Calculated properties

crystal  system  functional  remark  ΔΔE_ads vs. clean surface (positive = weaker binding) [eV]
CH3CH2OH adsorbed on the Mo(110) surface with 2.3 preadsorbed Cp ligands per nm²  simulation cell of 1.75 nm² in the surface plane  RPBE//rev-vdW-DF2  the same calculation in rev-vdW-DF2 missed its lab check on clean surfaces; the clean surface's cell may differ in width  0.50
adsorbed AlCl3 on Al-terminated Al3Ti(110) carrying 15.0 pre-adsorbed F per nm²  simulation cell of 1.4 nm² in the surface plane  r²SCAN+rVV10//rev-vdW-DF2  the same calculation in rev-vdW-DF2 missed its lab check on clean surfaces; the surface itself rearranges; the layer rearranges into a lower form than its reference; an adsorbed state may be short-lived; may include a further rebuilding of the surface; it binds differently on the clean surface  0.91